RPBE predicts that F at the Σ5 (210)[001] symmetric tilt grain boundary in bcc Mo (one solute atom per 0.89 nm²) (remark: the same calculation in r2SCAN missed its lab check) has a segregation energy from a substitutional site in bulk Mo (negative if bound) (most stable site) of -2.45 eV.